Calculated properties

formula  case  theory  remark  N↑ − N↓ summed over all Ge atoms [electrons]  N↑ − N↓ summed over all O atoms [electrons]  N↑ − N↓ summed over all Si atoms [electrons]  N↑ − N↓ summed over all Y atoms [electrons]
hexagonal germanium(IV) oxide  yttrium–silicon complex (YGe–SiGe), q = 0, S = 1/2, approximately C1 symmetry  PBEsol on HSE06 geometries  a lower, rearranged state exists  -0.01  1.02  0.00  -0.01